{"formula": "triclinic C6H12N2O2S", "sg": "P-1, triclinic", "xc": "r2SCAN+rVV10", "dE_g/dP [meV/GPa]": -68.9, "computed V(dE_g/dV) [eV]": 0.95, "computed dE_g^dir/d ln V [eV]": 1.00, "modulus of hydrostatic compression [GPa]": 13.8}
{"formula": "Tl2Sr(SeO4)2", "sg": "R-3m", "xc": "r2SCAN", "dE_g/dP [meV/GPa]": -115, "computed V(dE_g/dV) [eV]": 4.19, "computed dE_g^dir/d ln V [eV]": 3.54, "modulus of hydrostatic compression [GPa]": 36.5}